Computed values

With harmonic transition-state theory on rev-vdW-DF2, we obtain for the reaction MoCp2Cl2* + Si(CH3)3* → MoCp2Cl* + SiCl(CH3)3* on Mo(110) (remark: this method missed its lab check on barriers; the barrier may be far too high, as the path may not begin at the reactant's lowest pose) a log10 of the forward rate constant in s⁻¹ (200 °C, per site at unit coverages) of -17.3, a log10 of the forward rate constant in s⁻¹ (300 °C, per site at unit coverages) of -11.9, a log10 of the forward rate constant in s⁻¹ (400 °C, per site at unit coverages) of -8.1 and a log10 of the backward rate constant in s⁻¹ (300 °C, per site at unit coverages) of -27.4. With harmonic transition-state theory on optB88-vdW//rev-vdW-DF2, we obtain for breakdown of CCHCHC(CC)CC already adsorbed on ruthenium (10-11) into CCHCHCCC* and C2* (remark: the same calculation in rev-vdW-DF2 missed its lab check on barriers; the barrier may be far too high, as the path may not begin at the reactant's lowest pose) a log10 of the forward rate constant in s⁻¹ (200 °C) of 2.9, a log10 of the forward rate constant in s⁻¹ (300 °C) of 4.9, a log10 of the forward rate constant in s⁻¹ (400 °C) of 6.2 and a log10 of the backward rate constant in s⁻¹ (300 °C, per site at unit coverages) of 1.1. With harmonic transition-state theory on r²SCAN+rVV10//rev-vdW-DF2, we obtain for MoO(OH)Cl(ad) → MoO(OH)(ad) + Cl(ad) on β-Mo2N(001) (Mo/N-terminated) (remark: the same calculation in rev-vdW-DF2 missed its lab check on barriers) a log10 of the forward rate constant in s⁻¹ (200 °C) of 10.2, a log10 of the forward rate constant in s⁻¹ (300 °C) of 10.6, a log10 of the forward rate constant in s⁻¹ (400 °C) of 10.9 and a log10 of the backward rate constant in s⁻¹ (300 °C, per site at unit coverages) of 8.5. With harmonic transition-state theory on r²SCAN+rVV10//rev-vdW-DF2, we obtain for the dissociation of adsorbed Ta(C2H4)F4 into adsorbed TaF4 and C2H4 on the Al-terminated Al3Ta(110) surface (remark: the same calculation in rev-vdW-DF2 missed its lab check on barriers) a log10 of the forward rate constant in s⁻¹ (200 °C) of 4.4, a log10 of the forward rate constant in s⁻¹ (300 °C) of 6.1, a log10 of the forward rate constant in s⁻¹ (400 °C) of 7.4 and a log10 of the backward rate constant in s⁻¹ (300 °C, per site at unit coverages) of 10.8.